First-principles data

Task: estimate the r2SCAN result for Mn2 V1 Zn1 [P4/mmm] (remark: doubtful).
Answer: theoretical VBM–CBM gap 0.00 eV

Q: What does HSE06 give for Ni2 Pt1 Si3 [P4/mmm]?
A: The theoretical VBM–CBM gap is 0.00 eV.

Q: What does PBEsol give for Y2Au3Zn [R-3m]?
A: The theoretical VBM–CBM gap is 0.00 eV.

Q: What does LDA give for zinc-blende ZnSe?
A: The theoretical VBM–CBM gap is 1.28 eV.
In the lab, it shows a band gap of 2.58 eV (298 K).